According to DFT-r2SCAN, rhombohedral BiLi6RbO6 (R-3m, No. 166) has a calculated VBM–CBM gap of 2.31 eV.
According to DFT-r2SCAN, monoclinic CoHfScSi2 (C2/m, No. 12) has a bulk modulus B of 149 GPa.